compound; space group; system; method; result
NaRuO3; Pnma; -; r2SCAN; "largest atom-resolved magnetic moment 1.29 μB; spontaneous magnetization 0.00 T; E(lowest non-FM order) − E(FM) -151 meV per magnetic atom"
Ca5PtAu2; Pbam; -; r2SCAN; atomic volume 27.4 A^3/atom
GaVO4; C2221; -; r2SCAN+U; calculated smallest direct gap 3.83 eV
K2TaAsO6; Fm-3m; -; r2SCAN; K_0 203 GPa
LiCaCuSiS4; I-4; -; r2SCAN; "hydrostatic piezoelectric strain constant 0.0 pC/N; largest shear piezoelectric strain constant 48.1 pC/N; highest piezoelectric coupling k² for thickness-shear vibration 13.4 %; clamped piezoelectric film sensing FoM 8.5 GV/m"
W2PN; P-6m2; (10-11) surface; r2SCAN; surface energy 1.55 J/m²
LiPt2Cu2; R-3m; -; r2SCAN; "volumetric mass density 13.11 g/cc; energy above the convex hull of competing phases 60 meV atom⁻¹; E_coh 4.44 eV per atom; DOS(E_F) 0.30 per eV per atom"
rock-salt AgF; Fm-3m; -; HSE06 with spin-orbit coupling where it matters, at 300 K; valence-band DOS effective mass m_d* from HSE06 16.39 m_e
Ba4GeSb4; P-43n; temperature: 300, mass of: Ba, mass: 300.0; Boltzmann equation in r2SCAN+rVV10, with Ba's mass set to 300; "Tr(κ_ph)/3 at room temperature from the phonon Boltzmann equation at the r2SCAN level, with one atomic species assigned a different mass 1.22 W/m·K; lattice thermal conductivity along the most conductive direction at room temperature (BTE, r2SCAN, atomic mass of one element changed) 1.22 W/m·K; r2SCAN BTE phonon thermal conductivity κ_ph in the direction of poorest heat conduction at room temperature, with one element assigned a different mass 1.22 W/m·K; κ_L,max/κ_L,min at room temperature (r²SCAN, BTE, mass of one element modified) 1.00; r2SCAN BTE isotope-pure κ_ph at room temperature, averaged over directions, with one element assigned a different mass 1.22 W/m·K; mean phonon Γ/ω at room temperature (r2SCAN BTE, atomic mass of one species altered) 2.00 %"
BaGa2SnO6; C2/m; -; HSE06; atomic volume 14.9 A^3/atom
Ca9MnO8(AsO4)2; R-3m; -; r2SCAN+U+rVV10; atomic volume 13.6 A^3/atom
Li2Ca3O4; R-3m; -; HSE06; formation energy from the elements -2.61 eV per atom